Crystal & Case & Functional & Remark & Length of the new C-Hf bond in the product [Å] \\
\hline
amorphous HfO2 surface with an F coverage of 6.7 nm⁻² & ligand transfer F* + AlCl(CH3)2 → CH3* + AlFCl(CH3), which hands CH3 to a top Hf atom (originally bonded to 5 F and 1 O), 1.19 nm² cell & r²SCAN+rVV10 & one patch of a glass that a learned potential made; the surface is metastable, as it has a lower form & 2.19 \\